Computed values

B20 CoSi(001)/TiN(111) CSL heterointerface (N-terminated TiN) with interstitial B (A = 1.15 nm² per solute, coincidence lattice of 6:15 surface meshes, azimuthal rotation 0°, TiN strained by 1.5% and -2.4%) was studied in r2SCAN (remark: not checked against measurements; an idealized interface, with no sites tried inside the TiN; r2SCAN probably overstates its magnetism; may not be fully relaxed; the host has moments that may be an artifact; the interface was relaxed in a higher electronic state), where its free-surface segregation energy from an interstitial site in bulk CoSi (negative if bound) (solute on the CoSi fracture surface) equals -1.87 eV.